According to r2SCAN+U+rVV10, V$_3$OF$_{11}$ (No. 7) has a V/N of 12.1 Å³/atom.